Calculated properties

According to RPBE//rev-vdW-DF2, the reaction Ni(CH2CHCH2)(Cp)* → Ni(cyclo[CCHCHCHCH])(CH2CHCH2)* + H* on Ni-terminated δ-Ni2Si(100) (axes b < a < c) precovered with 22.9 Ni per nm² (lateral cell area: 1.05 nm²) (remark: the program warned about an electronic state) has a transition-state energy relative to the gas-phase reactant of -0.91 eV and a TS energy shift, covered minus clean surface, gas-referenced of -1.17 eV. According to ωB97M-V/C-PCM//B3LYP-D4 with no outer waters and a literature proton hydration energy, the aqueous half-reaction [WO2Cl(OH)2(H2O)]⁻ + e⁻ ⇌ [WOCl(OH)4]²⁻ (remark: the same calculation in ωB97M-V/SMD missed its lab check) has an E° vs SHE of -1.26 V.